DFT results

the Σ3 (111) symmetric tilt grain boundary about [11̄0] in CsCl-type RhAl (uniaxial strain normal to the GB at 0 K (transverse lattice clamped), 28-site supercell, 4.2 Å minimum lateral extent, 12 Å between boundaries, 450 eV cutoff, strain measured from the clean bicrystal) was studied in r²SCAN, where its distance between the Al-Rh neighbours that the load stretches most (at 0% strain) equals 2.71 Å and its radius of the largest void, to the nearest nucleus (at 0% strain) equals 2.1 Å. Within r2SCAN molecular dynamics, one impact of a neutral 50 eV Ar atom on bare (0001) face of Ru (incidence along the surface normal, lateral distance 1.49 Å to one Ru at the top and 1.54 Å to another Ru at the top, slab temperature 0 K) (remark: one trajectory, not a mean) is found to have a kinetic energy of the atoms that stay (at the run's end, after 639 fs) of 10.81 eV, a gain in potential energy (at the run's end, after 639 fs) of 9.66 eV and an energy carried off by the damping that stands for the surrounding solid (at the run's end, after 639 fs) of 24.60 eV.